Calculated properties

Within DFT (PBEsol), Tl2BaPb2Te4 in C2/m is found to have a crystal density of 7.604 g/cm³, a mean nearest-neighbour distance of 3.143 Å, a lattice parameter along the a axis of 17.97 Å, a unit-cell parameter b of 4.512 Å, a unit cell dimension c of 8.883 Å and a conventional unit-cell parameter β of 116.9 °. Within DFT (PBEsol), Zn2KBO3F2 in No. 155 is found to have a crystal density of 3.078 g/cm³, a mean nearest-neighbour distance of 1.772 Å, a lattice parameter along the a axis of 4.918 Å and a ⟨d$_{NN}$⟩ (Zn site, 4-fold coordination) of 1.927 Å. WCo$_3$Si$_4$ in R3 was studied in r2SCAN meta-GGA, where its crystal density equals 8.303 g/cm³, its mean nearest-neighbour distance equals 2.310 Å, its lattice parameter along the a axis equals 6.398 Å, its unit cell dimension c equals 8.004 Å and its ⟨d$_{NN}$⟩ (W site, 13-fold coordination) equals 2.635 Å. Within r2SCAN meta-GGA, CaPbSn2O6 in Pmm2 is found to have a crystal density of 7.143 g/cm³, a mean nearest-neighbour distance of 2.122 Å, a lattice parameter along the a axis of 4.044 Å, a unit-cell parameter b of 8.112 Å, a unit cell dimension c of 4.115 Å and a d$_{min}$(Pb–any atom) of 2.534 Å.